Formula; Space group; Theory; Static dielectric constant; measured
wurtzite AlP; P6₃mc; r2SCAN+D3(BJ)-ATM; 9.5; AlP (zincblende, F-43m): static permittivity 9.8